Simulation summary

With r2SCAN+rVV10, we obtain for a gain peak (mostly the O-H stretch of hydrogen-bonded OH bonded to Si; the highest in wavenumber of 3 such) in the infrared difference spectrum (after less before, reacting groups only, field normal to the surface, 20 cm-1 line width) of the step O-H* + Si(nPr)(OMe)3 → O-Si(nPr)(OMe)2* + MeOH on alpha-cristobalite SiO₂ (101) surface carrying 4.9 × 10¹⁴ single silanols/cm² (cell area 1.6 nm²) (remark: not checked against measurements; the product may have lower forms) an infrared intensity gained (per cell, as that of one line of the same height) of 11 km/mol.